Crystal & Space group & Case & Theory & Remark & Net spin on the atom (in its Voronoi cell) [electrons] \\
\hline
ferroelectric orthorhombic HfO$_{2}$ & - & Ti replacing Hf, charge +2, spin 1, about C1 symmetry, nucleus: Ti with 7 O at 1.91 to 2.25 Å, part of the defect, 2.25 Å from the atom with the most spin & r2SCAN on HSE06 geometries & a lower, rearranged state exists; the electron may be partly the host's own & -0.052 \\
4H-SiC & P63mc & As on Si's site next to Cl on C's site, 4H polytype, charge -1, spin 1/2, on the hexagonal site of C and the hexagonal site of Si, about C1 symmetry, nucleus: C with 4 Si at 1.84 to 1.89 Å, 1.84 Å from the atom with the most spin & r2SCAN on HSE06 geometries & - & 0.032 \\